First-principles data

crystal & symmetry & functional & remark & net magnetic moment μ [μB per atom] \\
\hline
zirconium nickel hydride (ZrNiH) & #63 & r2SCAN & - & 0.00 \\
LiAlAs2O7 & C2 & r2SCAN & - & 0.00 \\
Pt4Cd4Si & Cmmm & r2SCAN & - & 0.00 \\
molybdenum ruthenium arsenide (MoRuAs2) & #11 & r2SCAN & - & 0.00 \\
LaNbO2F4 & P63/m & r²SCAN+rVV10 & - & 0.00 \\
YNi & Pm-3m & PBE & - & 0.00 \\
Si6P2S & Pmma & r2SCAN & - & 0.00 \\
intermetallic TbCu4In & #216 & r2SCAN & 4f moments left out & 0.00 \\